{"compound": "YHf2ZrN4", "space_group": "R-3m", "method": "DFT-r2SCAN", "bulk modulus B [GPa]": 246}
{"compound": "InAlO3", "space_group": "C2/m", "system": "(100) facet", "method": "the study of adsorption in HSE06+D4 (starting from r2SCAN's structures)", "F* adsorption energy ΔE_ads (hybrid DFT, HSE06+D4) [eV]": 2.52}
{"compound": "K2Mg2BiSb", "space_group": "P4mm", "method": "DFT-r2SCAN", "total magnetic moment per atom [μB/atom]": 0.00}
{"compound": "cubic perovskite AgMgF3", "space_group": "Pm-3m", "method": "r2SCAN+rVV10", "theoretical density [g/cm3]": 5.36, "E_compound − E_competing phases [meV per atom]": 15, "E_coh [eV per atom]": 4.31}